Relaxed structures from a DFT study of these cases, among others:
- the reaction Hf(OCH3)3* + F* + CH3OH(g) → Hf(OCH3)4* + HF(g) at the added Hf atom (originally bonded to 6 F) on HfF4(100) with one added HfF4 unit
- the reaction Hf(OCH3)4* → Hf(OCH3)4(g) at the added Hf atom (originally bonded to 6 F) on HfF4(100) with one added HfF4 unit
- the reaction Hf* + 4 F* → HfF4(g) at the added Hf atom (originally bonded to 6 F) on HfF4(100) with one added HfF4 unit
- the reaction Hf* + 4 F* + 4 CH3OH(g) → Hf(OCH3)4(g) + 4 HF(g) at the added Hf atom (originally bonded to 6 F) on HfF4(100) with one added HfF4 unit
- the etch reaction HfF4(s) + 4 CH3OH(g) → Hf(OCH3)4(g) + 4 HF(g) of bulk HfF4 (C2/c)
- the reaction Hf(OCH3)3* + F* + Si(CH3)3(OCH3)(g) → Hf(OCH3)4* + SiF(CH3)3(g) at the added Hf atom (originally bonded to 6 F) on HfF4(100) with one added HfF4 unit
- the reaction Hf* + 4 F* + 4 Si(CH3)3(OCH3)(g) → Hf(OCH3)4(g) + 4 SiF(CH3)3(g) at the added Hf atom (originally bonded to 6 F) on HfF4(100) with one added HfF4 unit
- the added Hf atom (originally bonded to 6 F) carrying 3 OCH3 (the surface has 3 F fewer) on HfF4(100) with one added HfF4 unit

They can include metastable forms and reference structures, such as a clean host or a free molecule. Learned potentials proposed many of the starting structures, and made any amorphous part.

A slab (C4F128H12Hf33O4), relaxed in r2SCAN+rVV10 with the first 54 atoms held:
181
Lattice="12.5099 0 0 -3.1301 12.1119 0 0 0 35" pbc="T T F"
F 6.862 3.337 6
F -0.847 4.198 6.009
F -0.958 9.393 6
F 3.844 10.254 6.009
F 12.185 1.041 6.611
F 3.534 3.062 6.595
F 4.365 7.097 6.611
F 8.224 9.118 6.595
F 9.27 5.714 6.898
F 1.45 11.769 6.898
F 7.005 0.626 7.086
F -0.815 6.682 7.086
F 9.272 3.13 7.294
F 1.452 9.186 7.294
Hf 7.364 2.529 7.61
Hf 10.753 4.718 7.566
Hf -0.456 8.585 7.61
Hf 2.933 10.774 7.566
F 1.586 2.205 8.095
F 6.276 8.261 8.095
F 4.196 5.037 8.199
F 8.885 11.093 8.199
F 5.468 2.561 8.308
F 10.158 8.617 8.308
F 11.482 2.902 8.389
F 3.661 8.958 8.389
Hf -0.117 1.059 8.47
Hf 3.429 3.119 8.461
Hf 4.573 7.115 8.47
Hf 8.118 9.175 8.461
F 7.421 4.031 8.985
F -0.319 5.206 9.028
F -0.399 10.087 8.985
F 4.371 11.262 9.028
F 1.973 4.347 9.243
F 6.662 10.404 9.243
F 10.512 0.708 9.254
F 3.602 1.217 9.28
F 8.157 1.512 9.276
F 6.129 6.044 9.302
F 2.691 6.764 9.254
F 8.292 7.274 9.28
F 0.337 7.568 9.277
F -1.691 12.1 9.302
F 9.638 5.04 9.384
F 1.818 11.096 9.384
F 0.243 1.979 10.409
F 4.248 3.604 10.396
Hf 7.881 5.522 10.368
Hf 1.084 5.927 10.354
F 4.932 8.034 10.409
F 8.938 9.661 10.396
Hf 0.06 11.578 10.368
Hf 5.774 11.983 10.354
F 7.175 0.316 11.419
F 6.292 4.589 11.42
F 2.771 5.387 11.43
F -0.668 6.399 11.401
F 0.858 9.906 11.364
F 5.281 10.25 11.449
F -1.522 10.657 11.426
F 7.438 11.435 11.424
F 4.652 0.388 11.515
F 2.284 0.938 11.499
F 9.469 1.523 11.506
F 8.689 3.922 11.468
F 0.604 4.206 11.472
F 9.355 6.432 11.515
F 6.973 6.968 11.524
F 1.619 7.544 11.544
F -0.032 0.39 12.278
Hf 0.913 2.269 12.33
Hf 4.389 4.419 12.317
F 4.697 6.43 12.335
Hf 5.602 8.328 12.335
F 7.47 9.123 12.35
Hf 9.062 10.482 12.303
F 2.795 3.077 12.385
F 5.196 2.572 12.722
F 3.61 8.587 12.742
F 9.861 8.629 12.745
F 11.44 2.583 12.78
F 2.601 10.795 12.912
Hf 5.981 0.705 13.122
F 7.571 2.044 13.078
Hf 9.426 2.859 13.13
Hf 10.654 6.774 13.127
Hf 1.613 8.962 13.078
F 10.328 4.76 13.168
F -0.266 8.16 13.169
F 0.304 10.428 13.734
F -0.114 5.765 13.79
F 5.579 9.694 13.931
F -2.19 10.851 13.916
F 4.129 0.557 14.031
F 9.706 0.925 13.997
F 1.569 1.139 13.955
F 0.978 3.565 14
F 8.03 4.186 13.969
F 5.662 4.762 13.95
F 3.159 4.912 14.023
F 8.661 6.596 13.964
F 6.268 7.287 14.048
F 7.851 10.914 13.969
F 1.918 7.136 14.094
F 4.407 11.835 14.084
F 2.385 9.463 15.005
Hf -0.661 11.7 15.027
F 6.169 1.546 15.064
F 10.032 3.122 15.077
Hf 1.398 5.311 15.054
Hf 7.16 5.689 15.077
F -1.761 7.324 15.065
Hf 6.151 11.298 15.124
F -0.933 9.696 15.683
F 2.818 1.382 16.029
F -0.271 4.378 16.026
F 8.873 5.16 16.149
F 6.962 9.658 16.089
F 6.725 3.92 16.225
F 5.384 6.044 16.165
F 0.414 6.721 16.157
F 4.529 10.449 16.24
F 0.991 11.28 16.213
F 8.443 0.766 16.267
F 2.157 3.883 16.406
F 2.791 6.275 16.37
F 7.546 7.203 16.447
F -2.179 11.865 16.415
F 7.649 12.021 16.358
Hf 6.973 2.008 16.968
Hf 10.456 4.089 16.978
Hf -0.922 8.082 17.048
F 1.088 8.82 17.027
Hf 2.565 10.2 16.968
F 11.324 2.19 17.08
F 4.937 2.375 17.16
F 9.598 8.462 17.21
F 6.211 0.068 17.257
F 10.781 6.094 17.301
F 8.746 2.968 17.411
F 3.623 8.477 17.505
Hf 3.018 2.561 17.763
Hf 4.183 6.52 17.806
Hf 12.124 0.44 17.928
F 1.05 1.982 17.919
Hf 7.587 8.719 17.909
F 4.045 4.522 17.993
F -0.916 9.982 18.075
F 8.593 10.523 18.148
F 3.347 0.649 18.338
F 5.953 7.243 18.378
F 6.142 9.781 18.604
F 10.742 4.015 18.84
F -0.392 7.587 18.8
F 6.833 2.017 18.861
O 1.801 10.474 18.86
H 3.892 10.449 19.134
F 10.786 0.743 19.222
F 3.356 6.62 19.496
F 8.283 8.001 19.516
O -2.167 12.026 19.513
F 2.816 2.94 19.61
C 2.967 10.713 19.681
Hf -0.208 11.091 19.705
H 3.03 11.763 19.959
H 2.926 10.069 20.559
H 0.614 1.588 20.725
C 0.61 0.498 20.798
H 5.102 1.713 20.845
O -0.68 9.708 20.891
O 3.785 0.132 20.959
H 12.135 0.145 21.097
H -0.693 7.695 21.255
H 10.25 8.507 21.411
H 1.345 0.2 21.548
C 4.493 1.167 21.574
C -1.187 8.606 21.594
H 3.799 1.875 22.035
H 5.151 0.765 22.351
H -1.015 8.738 22.666

A slab (C4F128H12Hf33O4), relaxed in r2SCAN+rVV10 with the first 54 atoms held:
181
Lattice="12.5099 0 0 -3.1301 12.1119 0 0 0 35" pbc="T T F"
F 6.862 3.337 6
F -0.847 4.198 6.009
F -0.958 9.393 6
F 3.844 10.254 6.009
F 12.185 1.041 6.611
F 3.534 3.062 6.595
F 4.365 7.097 6.611
F 8.224 9.118 6.595
F 9.27 5.714 6.898
F 1.45 11.769 6.898
F 7.005 0.626 7.086
F -0.815 6.682 7.086
F 9.272 3.13 7.294
F 1.452 9.186 7.294
Hf 7.364 2.529 7.61
Hf 10.753 4.718 7.566
Hf -0.456 8.585 7.61
Hf 2.933 10.774 7.566
F 1.586 2.205 8.095
F 6.276 8.261 8.095
F 4.196 5.037 8.199
F 8.885 11.093 8.199
F 5.468 2.561 8.308
F 10.158 8.617 8.308
F 11.482 2.902 8.389
F 3.661 8.958 8.389
Hf -0.117 1.059 8.47
Hf 3.429 3.119 8.461
Hf 4.573 7.115 8.47
Hf 8.118 9.175 8.461
F 7.421 4.031 8.985
F -0.319 5.206 9.028
F -0.399 10.087 8.985
F 4.371 11.262 9.028
F 1.973 4.347 9.243
F 6.662 10.404 9.243
F 10.512 0.708 9.254
F 3.602 1.217 9.28
F 8.157 1.512 9.276
F 6.129 6.044 9.302
F 2.691 6.764 9.254
F 8.292 7.274 9.28
F 0.337 7.568 9.277
F -1.691 12.1 9.302
F 9.638 5.04 9.384
F 1.818 11.096 9.384
F 0.243 1.979 10.409
F 4.248 3.604 10.396
Hf 7.881 5.522 10.368
Hf 1.084 5.927 10.354
F 4.932 8.034 10.409
F 8.938 9.661 10.396
Hf 0.06 11.578 10.368
Hf 5.774 11.983 10.354
F 7.175 0.315 11.419
F 6.292 4.589 11.42
F 2.77 5.387 11.431
F -0.668 6.399 11.401
F 0.858 9.906 11.365
F 5.281 10.25 11.449
F -1.522 10.657 11.427
F 7.437 11.435 11.425
F 4.653 0.388 11.514
F 2.284 0.938 11.499
F 9.47 1.523 11.506
F 8.688 3.922 11.468
F 0.603 4.206 11.472
F 9.355 6.432 11.516
F 6.974 6.968 11.524
F 1.62 7.545 11.543
F -0.032 0.39 12.277
Hf 0.913 2.269 12.33
Hf 4.389 4.419 12.317
F 4.697 6.43 12.335
Hf 5.602 8.328 12.335
Hf 9.063 10.482 12.303
F 2.795 3.077 12.386
F 7.471 9.122 12.35
F 5.196 2.572 12.721
F 3.61 8.587 12.742
F 9.861 8.629 12.745
F 11.44 2.584 12.78
F 2.601 10.795 12.915
Hf 5.981 0.705 13.122
F 7.571 2.044 13.078
Hf 9.425 2.859 13.13
Hf 10.653 6.774 13.127
Hf 1.613 8.961 13.078
F 10.327 4.76 13.17
F -0.266 8.16 13.169
F 0.304 10.426 13.736
F -0.114 5.765 13.79
F 5.58 9.694 13.931
F -2.189 10.851 13.917
F 4.127 0.557 14.028
F 9.706 0.924 13.996
F 1.566 1.138 13.953
F 0.979 3.565 14.002
F 8.03 4.186 13.969
F 5.662 4.761 13.951
F 3.159 4.911 14.025
F 8.661 6.596 13.965
F 6.267 7.286 14.049
F 7.852 10.914 13.97
F 1.918 7.135 14.092
F 4.408 11.836 14.084
F 2.385 9.458 15.006
Hf -0.659 11.702 15.026
F 6.168 1.546 15.064
F 10.031 3.121 15.078
Hf 1.398 5.312 15.054
Hf 7.159 5.688 15.078
F -1.761 7.325 15.066
Hf 6.152 11.297 15.124
F -0.933 9.7 15.689
F 2.818 1.393 16.017
F -0.273 4.381 16.025
F 8.873 5.16 16.148
F 6.963 9.658 16.089
F 6.725 3.92 16.226
F 5.382 6.042 16.166
F 0.414 6.725 16.156
F 4.529 10.446 16.239
F 0.995 11.281 16.208
F 8.444 0.765 16.268
F 2.152 3.887 16.413
F 2.791 6.279 16.369
F 7.543 7.201 16.448
F -2.174 11.87 16.418
F 7.65 12.022 16.358
Hf 6.974 2.007 16.969
Hf 10.455 4.088 16.977
F 1.087 8.824 17.033
Hf 2.566 10.199 16.967
F 11.327 2.191 17.079
Hf -0.923 8.082 17.051
F 4.938 2.37 17.163
F 9.595 8.458 17.211
F 6.212 0.065 17.253
F 10.779 6.093 17.303
F 8.747 2.968 17.41
F 3.622 8.479 17.512
Hf 3.018 2.558 17.762
Hf 4.181 6.519 17.806
Hf 12.125 0.44 17.929
F 1.05 1.986 17.929
Hf 7.585 8.719 17.909
F 4.04 4.521 17.993
F -0.926 9.97 18.086
F 8.591 10.524 18.148
F 3.326 0.632 18.307
F 5.95 7.244 18.379
F 6.14 9.782 18.603
F 10.739 4.013 18.84
F -0.382 7.576 18.797
F 6.839 2.01 18.86
O 1.806 10.482 18.861
F 10.786 0.747 19.222
H 3.892 10.469 19.172
F 3.353 6.617 19.496
F 8.28 8.004 19.518
O -2.169 12.02 19.513
F 2.845 2.914 19.616
C 2.96 10.751 19.694
Hf -0.2 11.101 19.698
H 3.013 11.811 19.937
H 2.902 10.138 20.593
C 0.588 0.45 20.811
H 0.593 1.542 20.773
O 3.765 0.158 20.95
O -0.665 9.715 20.886
H 12.108 0.089 21.083
H -0.716 7.697 21.209
H 10.263 8.549 21.47
H 1.309 0.126 21.562
C -1.163 8.614 21.595
H 5.377 1.168 21.724
H 3.826 2.021 21.796
C 4.302 1.041 21.889
H -0.929 8.718 22.658
H 4.148 0.66 22.904

A slab (C4F128H12Hf33O4), relaxed in r2SCAN+rVV10 with the first 54 atoms held:
181
Lattice="12.5099 0 0 -3.1301 12.1119 0 0 0 35" pbc="T T F"
F 6.862 3.337 6
F -0.847 4.198 6.009
F -0.958 9.393 6
F 3.844 10.254 6.009
F 12.185 1.041 6.611
F 3.534 3.062 6.595
F 4.365 7.097 6.611
F 8.224 9.118 6.595
F 9.27 5.714 6.898
F 1.45 11.769 6.898
F 7.005 0.626 7.086
F -0.815 6.682 7.086
F 9.272 3.13 7.294
F 1.452 9.186 7.294
Hf 7.364 2.529 7.61
Hf 10.753 4.718 7.566
Hf -0.456 8.585 7.61
Hf 2.933 10.774 7.566
F 1.586 2.205 8.095
F 6.276 8.261 8.095
F 4.196 5.037 8.199
F 8.885 11.093 8.199
F 5.468 2.561 8.308
F 10.158 8.617 8.308
F 11.482 2.902 8.389
F 3.661 8.958 8.389
Hf -0.117 1.059 8.47
Hf 3.429 3.119 8.461
Hf 4.573 7.115 8.47
Hf 8.118 9.175 8.461
F 7.421 4.031 8.985
F -0.319 5.206 9.028
F -0.399 10.087 8.985
F 4.371 11.262 9.028
F 1.973 4.347 9.243
F 6.662 10.404 9.243
F 10.512 0.708 9.254
F 3.602 1.217 9.28
F 8.157 1.512 9.276
F 6.129 6.044 9.302
F 2.691 6.764 9.254
F 8.292 7.274 9.28
F 0.337 7.568 9.277
F -1.691 12.1 9.302
F 9.638 5.04 9.384
F 1.818 11.096 9.384
F 0.243 1.979 10.409
F 4.248 3.604 10.396
Hf 7.881 5.522 10.368
Hf 1.084 5.927 10.354
F 4.932 8.034 10.409
F 8.938 9.661 10.396
Hf 0.06 11.578 10.368
Hf 5.774 11.983 10.354
F 7.181 0.286 11.445
F 6.293 4.59 11.418
F 2.775 5.409 11.442
F -0.678 6.402 11.381
F 0.812 9.944 11.443
F 5.303 10.246 11.439
F -1.538 10.671 11.403
F 7.457 11.45 11.432
F 4.655 0.392 11.52
F 2.288 0.956 11.454
F 9.47 1.533 11.485
F 8.682 3.92 11.472
F 0.613 4.206 11.475
F 9.357 6.414 11.513
F 6.976 6.973 11.522
F 1.598 7.577 11.519
F -0.01 0.389 12.346
Hf 0.929 2.256 12.336
Hf 4.397 4.422 12.31
Hf 5.604 8.332 12.333
Hf 9.077 10.476 12.313
F 2.796 3.097 12.36
F 4.701 6.435 12.352
F 7.476 9.13 12.368
F 5.184 2.575 12.736
F 3.608 8.614 12.706
F 9.868 8.606 12.717
F 11.445 2.584 12.765
F 2.561 10.788 12.954
Hf 5.951 0.703 13.146
F 7.572 2.02 13.08
Hf 9.425 2.842 13.113
Hf 10.659 6.758 13.121
Hf 1.607 8.955 13.101
F 10.321 4.748 13.188
F -0.262 8.131 13.186
F -0.079 5.731 13.709
F 9.702 0.879 13.945
F 1.742 1.136 13.892
F 5.686 4.77 13.947
F 8.648 6.583 13.931
F 5.568 9.714 13.913
F -2.096 10.776 13.882
F 0.996 3.536 14.017
F 8.034 4.149 13.989
F 3.199 4.87 14.043
F 2.005 7.087 13.992
F 0.328 10.304 14.006
F 7.897 10.913 14.003
F 4.132 0.493 14.069
F 6.278 7.302 14.052
F 4.346 11.824 14.143
Hf 1.423 5.324 14.994
F 2.479 9.375 15.038
F 6.138 1.62 15.063
F 10.058 3.064 15.056
Hf 7.183 5.692 15.066
F -1.789 7.276 15.069
Hf 6.159 11.301 15.113
Hf -0.747 11.705 15.169
F 0.466 0.187 15.791
F 0.452 6.874 15.903
F -0.244 4.476 15.998
F 6.99 9.598 16.014
F -1.103 9.697 15.951
F 2.839 1.401 16.147
F 8.938 5.132 16.101
F 5.381 6.097 16.144
F 8.412 0.828 16.172
F 1.053 11.346 16.214
F 6.737 3.979 16.274
F 4.585 10.429 16.278
F 2.159 3.93 16.41
F 2.762 6.327 16.373
F 7.582 7.162 16.453
F 7.478 11.981 16.487
Hf 6.986 2.044 16.947
Hf 10.5 4.021 16.938
Hf 2.603 10.243 16.909
F 11.461 2.186 16.956
F 1.006 8.99 17.048
Hf -0.853 7.926 17.112
F 6.273 0.086 17.234
F 4.948 2.386 17.18
F 10.804 6.024 17.347
F 9.636 8.245 17.332
F 8.782 2.955 17.397
F -1.173 11.576 17.393
F 3.533 8.534 17.618
Hf 12.272 0.404 17.773
Hf 3.052 2.709 17.794
Hf 4.188 6.59 17.766
Hf 7.641 8.758 17.845
F 4.134 4.575 17.902
F 8.843 10.475 17.943
F 1.144 1.969 17.969
F 5.92 7.437 18.277
F 0.226 7.05 18.457
F 6.328 9.974 18.542
F 3.562 0.953 18.806
F 6.863 2.035 18.844
F 10.793 3.917 18.801
O 1.795 10.612 18.799
O -0.983 9.269 18.86
F 10.905 0.728 19.043
H 3.828 10.711 19.32
Hf -0.283 11.143 19.254
F 3.541 6.559 19.534
F 8.161 8.075 19.547
F 2.678 3.309 19.555
O -2.168 12.04 19.568
H 10.498 7.668 19.73
C 2.842 10.973 19.73
H 2.829 12.047 19.919
C -1.422 8.531 20.035
H -0.554 8.193 20.597
H -2.069 9.172 20.636
H 2.7 10.406 20.649
C 0.683 0.604 20.811
H 12.194 1.031 20.775
H 1.412 1.402 20.97
O 0.065 11.054 21.103
H -2.397 11.997 21.63
C 0.131 11.083 22.502
H 1.136 10.811 22.831
H -0.582 10.371 22.925
H -0.103 12.085 22.87

A slab (C4F128H12Hf33O4), relaxed in r2SCAN+rVV10 with the first 54 atoms held:
181
Lattice="12.5099 0 0 -3.1301 12.1119 0 0 0 35" pbc="T T F"
F 6.862 3.337 6
F -0.847 4.198 6.009
F -0.958 9.393 6
F 3.844 10.254 6.009
F 12.185 1.041 6.611
F 3.534 3.062 6.595
F 4.365 7.097 6.611
F 8.224 9.118 6.595
F 9.27 5.714 6.898
F 1.45 11.769 6.898
F 7.005 0.626 7.086
F -0.815 6.682 7.086
F 9.272 3.13 7.294
F 1.452 9.186 7.294
Hf 7.364 2.529 7.61
Hf 10.753 4.718 7.566
Hf -0.456 8.585 7.61
Hf 2.933 10.774 7.566
F 1.586 2.205 8.095
F 6.276 8.261 8.095
F 4.196 5.037 8.199
F 8.885 11.093 8.199
F 5.468 2.561 8.308
F 10.158 8.617 8.308
F 11.482 2.902 8.389
F 3.661 8.958 8.389
Hf -0.117 1.059 8.47
Hf 3.429 3.119 8.461
Hf 4.573 7.115 8.47
Hf 8.118 9.175 8.461
F 7.421 4.031 8.985
F -0.319 5.206 9.028
F -0.399 10.087 8.985
F 4.371 11.262 9.028
F 1.973 4.347 9.243
F 6.662 10.404 9.243
F 10.512 0.708 9.254
F 3.602 1.217 9.28
F 8.157 1.512 9.276
F 6.129 6.044 9.302
F 2.691 6.764 9.254
F 8.292 7.274 9.28
F 0.337 7.568 9.277
F -1.691 12.1 9.302
F 9.638 5.04 9.384
F 1.818 11.096 9.384
F 0.243 1.979 10.409
F 4.248 3.604 10.396
Hf 7.881 5.522 10.368
Hf 1.084 5.927 10.354
F 4.932 8.034 10.409
F 8.938 9.661 10.396
Hf 0.06 11.578 10.368
Hf 5.774 11.983 10.354
F 7.181 0.286 11.444
F 6.293 4.59 11.419
F 2.775 5.409 11.442
F -0.678 6.401 11.381
F 0.811 9.944 11.443
F 5.303 10.246 11.439
F -1.539 10.672 11.403
F 7.457 11.45 11.432
F 4.654 0.393 11.521
F 2.287 0.957 11.453
F 9.471 1.532 11.485
F 8.683 3.921 11.472
F 0.613 4.206 11.475
F 9.357 6.413 11.513
F 6.977 6.974 11.521
F 1.598 7.577 11.52
F -0.01 0.389 12.348
Hf 0.93 2.256 12.336
Hf 4.397 4.422 12.31
Hf 5.605 8.332 12.333
Hf 9.077 10.476 12.314
F 2.796 3.097 12.36
F 4.701 6.435 12.352
F 7.476 9.13 12.369
F 5.185 2.575 12.735
F 3.609 8.613 12.707
F 9.868 8.605 12.716
F 11.444 2.585 12.766
F 2.562 10.788 12.95
Hf 5.952 0.703 13.146
F 7.572 2.019 13.078
Hf 9.425 2.842 13.113
Hf 10.659 6.758 13.121
Hf 1.607 8.956 13.101
F 10.321 4.748 13.19
F -0.261 8.131 13.185
F -0.078 5.731 13.708
F 9.7 0.877 13.945
F 1.745 1.135 13.89
F 5.685 4.77 13.948
F 8.648 6.583 13.932
F 5.568 9.714 13.914
F -2.095 10.775 13.882
F 0.996 3.535 14.018
F 8.033 4.149 13.989
F 3.198 4.87 14.042
F 2.004 7.089 13.995
F 0.328 10.304 14.006
F 7.896 10.912 14.005
F 4.136 0.492 14.072
F 6.278 7.302 14.052
F 4.344 11.823 14.146
Hf 1.423 5.323 14.995
F 2.482 9.38 15.035
F 6.14 1.625 15.061
F 10.055 3.063 15.057
Hf 7.183 5.692 15.066
F -1.788 7.279 15.068
Hf 6.158 11.3 15.114
Hf -0.748 11.705 15.169
F 0.465 0.186 15.786
F 0.449 6.869 15.906
F -0.246 4.473 15.995
F 6.989 9.599 16.017
F -1.104 9.701 15.953
F 2.837 1.4 16.147
F 8.939 5.132 16.099
F 5.38 6.098 16.144
F 8.413 0.829 16.174
F 1.048 11.344 16.216
F 6.738 3.981 16.276
F 4.586 10.43 16.282
F 2.156 3.929 16.412
F 2.761 6.325 16.374
F 7.583 7.161 16.453
F 7.478 11.98 16.491
Hf 6.985 2.045 16.946
Hf 10.5 4.021 16.938
Hf 2.601 10.243 16.909
F 11.461 2.185 16.955
F 1.009 8.983 17.04
Hf -0.852 7.928 17.113
F 6.269 0.088 17.227
F 4.948 2.391 17.177
F 10.804 6.025 17.346
F 9.636 8.247 17.334
F 8.782 2.956 17.399
F -1.179 11.58 17.399
F 3.533 8.534 17.616
Hf 12.272 0.402 17.768
Hf 3.052 2.708 17.796
Hf 4.187 6.589 17.766
Hf 7.641 8.755 17.847
F 4.132 4.576 17.906
F 1.144 1.963 17.972
F 8.84 10.475 17.95
F 5.92 7.436 18.277
F 0.224 7.052 18.459
F 6.328 9.972 18.548
F 3.571 0.953 18.804
F 6.861 2.031 18.843
F 10.798 3.918 18.8
O 1.789 10.611 18.793
O -0.979 9.275 18.857
F 10.923 0.734 19.053
H 3.828 10.715 19.295
Hf -0.289 11.153 19.265
F 3.54 6.564 19.534
F 8.162 8.071 19.548
F 2.668 3.308 19.553
O -2.168 12.035 19.578
H 10.495 7.68 19.729
C 2.843 10.963 19.72
H 2.827 12.033 19.928
C -1.417 8.538 20.033
H -0.548 8.192 20.59
H -2.055 9.182 20.64
H 2.717 10.377 20.629
H 0.494 1.638 20.659
C 0.55 0.557 20.803
H 12.08 0.182 21.092
O 0.091 11.027 21.107
H 1.278 0.341 21.583
C 0.216 10.947 22.501
H 1.23 10.641 22.765
H -0.489 10.213 22.899
H 0.014 11.92 22.956

A slab (C4F128H12Hf33O4), relaxed in r2SCAN+rVV10 with the first 54 atoms held:
181
Lattice="12.5099 0 0 -3.1301 12.1119 0 0 0 35" pbc="T T F"
F 6.862 3.337 6
F -0.847 4.198 6.009
F -0.958 9.393 6
F 3.844 10.254 6.009
F 12.185 1.041 6.611
F 3.534 3.062 6.595
F 4.365 7.097 6.611
F 8.224 9.118 6.595
F 9.27 5.714 6.898
F 1.45 11.769 6.898
F 7.005 0.626 7.086
F -0.815 6.682 7.086
F 9.272 3.13 7.294
F 1.452 9.186 7.294
Hf 7.364 2.529 7.61
Hf 10.753 4.718 7.566
Hf -0.456 8.585 7.61
Hf 2.933 10.774 7.566
F 1.586 2.205 8.095
F 6.276 8.261 8.095
F 4.196 5.037 8.199
F 8.885 11.093 8.199
F 5.468 2.561 8.308
F 10.158 8.617 8.308
F 11.482 2.902 8.389
F 3.661 8.958 8.389
Hf -0.117 1.059 8.47
Hf 3.429 3.119 8.461
Hf 4.573 7.115 8.47
Hf 8.118 9.175 8.461
F 7.421 4.031 8.985
F -0.319 5.206 9.028
F -0.399 10.087 8.985
F 4.371 11.262 9.028
F 1.973 4.347 9.243
F 6.662 10.404 9.243
F 10.512 0.708 9.254
F 3.602 1.217 9.28
F 8.157 1.512 9.276
F 6.129 6.044 9.302
F 2.691 6.764 9.254
F 8.292 7.274 9.28
F 0.337 7.568 9.277
F -1.691 12.1 9.302
F 9.638 5.04 9.384
F 1.818 11.096 9.384
F 0.243 1.979 10.409
F 4.248 3.604 10.396
Hf 7.881 5.522 10.368
Hf 1.084 5.927 10.354
F 4.932 8.034 10.409
F 8.938 9.661 10.396
Hf 0.06 11.578 10.368
Hf 5.774 11.983 10.354
F 7.167 0.304 11.438
F 6.282 4.589 11.4
F 2.776 5.402 11.426
F -0.661 6.363 11.422
F 0.841 9.957 11.439
F -1.529 10.653 11.424
F 7.469 11.464 11.418
F 4.657 0.386 11.518
F 2.283 0.918 11.527
F 9.451 1.537 11.478
F 8.664 3.918 11.455
F 0.613 4.201 11.461
F 9.355 6.447 11.513
F 6.967 6.959 11.515
F 1.615 7.567 11.514
F 5.297 10.261 11.455
Hf 0.918 2.265 12.346
Hf 4.386 4.423 12.3
Hf 5.604 8.331 12.333
F 7.471 9.124 12.303
Hf 9.078 10.477 12.31
F 0 0.389 12.358
F 2.785 3.078 12.356
F 4.688 6.443 12.367
F 5.166 2.567 12.724
F 11.435 2.576 12.729
F 3.602 8.631 12.714
F 9.858 8.626 12.759
F 2.522 10.81 13.045
Hf 5.95 0.716 13.143
F 7.555 2.057 13.093
Hf 9.429 2.859 13.099
F 10.343 4.748 13.08
Hf 10.658 6.761 13.123
F -0.264 8.122 13.114
Hf 1.6 8.94 13.107
F 9.728 0.941 13.927
F 5.706 4.737 13.893
F 5.602 9.674 13.942
F 7.853 10.868 13.946
F 4.054 0.531 14.043
F 0.933 3.608 13.958
F 8.073 4.182 13.977
F 3.201 4.856 14.007
F -0.203 5.776 13.96
F 8.73 6.575 14.003
F 1.932 7.029 14.009
F 6.359 7.284 13.997
F 0.245 10.285 13.971
F -2.156 10.836 13.963
F 4.425 11.848 14.024
F 1.607 1.208 14.065
F 10.118 3.174 15.031
F 2.321 9.271 15.015
F 6.097 1.537 15.072
Hf 1.47 5.28 15.079
Hf 7.145 5.657 15.053
F -1.713 7.478 15.06
Hf 6.156 11.347 15.072
Hf -0.69 11.74 15.145
F 5.353 6.113 15.985
F 8.905 5.211 16.149
F -1.054 9.884 16.137
F 7.701 12.106 16.142
F 8.426 0.828 16.163
F 2.224 3.678 16.202
F 6.699 3.918 16.19
F -0.174 4.418 16.168
F 0.552 6.82 16.184
F 6.939 9.758 16.189
F 4.568 10.485 16.179
F 1.066 11.209 16.212
F 2.953 1.19 16.399
F 2.828 6.037 16.422
F 7.531 7.173 16.429
F -2.329 11.991 16.378
Hf 10.447 4.121 16.945
Hf 2.678 10.134 16.942
Hf 6.952 2 16.995
Hf -0.867 8.043 16.979
F 3.584 8.295 16.995
F 11.242 2.255 17.11
F 9.592 8.429 17.105
F 6.228 0.059 17.213
F 8.735 3.006 17.335
F 10.894 6.138 17.311
F 0.991 8.953 17.331
F 4.942 2.401 17.366
F 1.015 1.954 17.844
Hf 4.399 6.548 17.819
Hf 7.704 8.661 17.793
Hf 2.963 2.693 17.877
Hf 11.863 0.478 17.964
F 3.843 4.546 18.102
F 5.748 8.278 18.105
F 8.444 10.471 18.2
F 10.024 0.269 18.518
F 6.042 5.828 18.512
H 0.47 11.487 18.693
F 10.617 4.133 18.828
H 1.3 5.165 18.764
F 2.882 10.105 18.814
F 6.995 1.928 18.879
F -0.959 8.189 18.851
F -2.206 11.927 19.112
H 5.031 0.319 19.232
O 3.226 1.31 19.343
C 3.986 0.091 19.421
F 3.401 6.924 19.382
F 8.104 7.992 19.499
O 2.036 3.397 19.586
C 1.29 4.618 19.713
O 11.859 1.521 19.823
H 9.851 2.018 19.994
H 0.256 4.403 19.981
H 0.741 11.779 20.415
Hf 1.332 1.547 20.465
H 1.756 5.242 20.473
C 10.72 1.891 20.631
H 10.945 2.821 21.147
H 10.527 1.096 21.353
F 2.003 0.159 21.598
O 0.893 2.588 21.996
C 0.819 2.774 23.383
H -0.225 2.853 23.697
H 1.338 3.693 23.666
H 1.282 1.93 23.903
